Simulation summary

bare Cu(111), bis(ethylcyclopentadienyl)ruthenium adsorbed on a full inhibitor layer of 1,3-diisopropylimidazol-2-ylidene (bound by IiPr → IiPr*; 1.3 per nm²), less one molecule per cell,, 1.48 nm² cell, gas at 10 Pa by transition-state theory on rev-vdW-DF2//r²SCAN+rVV10 (remark: not checked against measurements; with estimated vibrations) → log10 of the equilibrium fractional coverage by the intact molecule, ignoring reactions (250 °C) -5.3
amorphous Ta2O5 with 4.7 OH per nm², carrying the product of O-H* + MoCp2H2 → O-MoH(C5H5)2* + H2, reaction MoH(C5H5)2* + H2 → MoH2(C5H5)* + CpH, 1.27 nm² cell, gas at 10 Pa by transition-state theory on rev-vdW-DF2//r²SCAN+rVV10 (remark: not checked against measurements; one patch of a glass that a learned potential made; the precursor's own reaction is doubtful; the slab has a lower form) → log10 of the net rate per site in s⁻¹, ignoring competing reactions (150 °C) -19.9, log10 of the net rate per site in s⁻¹, ignoring competing reactions (250 °C) -15.6, log10 of the net rate per site in s⁻¹, ignoring competing reactions (350 °C) -12.7, log10 of the net rate per site in s⁻¹, ignoring competing reactions (450 °C) -10.6
a-MoO3 with 4.1 OH/nm² (Mo native oxide model), tetrakis(dimethylamido)hafnium adsorbed on a full inhibitor layer of pyridine (bound by pyridine → C5H4N* + H*; 2.0 per nm²), 1.46 nm² cell, gas at 10 Pa by transition-state theory on r²SCAN+rVV10 (remark: not checked against measurements; one patch of a glass that a learned potential made; with estimated vibrations) → log10 of the equilibrium fractional coverage by the intact molecule, ignoring reactions (250 °C) -6.0
pristine W(110), reaction C8H17S* → C8H17* + S* at a full inhibitor layer of 1-octanethiol (bound by OctSH → C8H17S* + ½ H2; 6.1 per nm²), 1.48 nm² cell by transition-state theory on rev-vdW-DF2//r²SCAN+rVV10 (remark: r2SCAN+rVV10 missed its lab check on layers' densities and losses; with estimated vibrations) → Arrhenius activation energy of the forward reaction (250 °C) 0.59 eV, log10 of the rate constant of the forward reaction in s⁻¹ (250 °C) 7.4, log10 of the forward rate per site in s⁻¹, ignoring the reverse reaction (250 °C) 7.4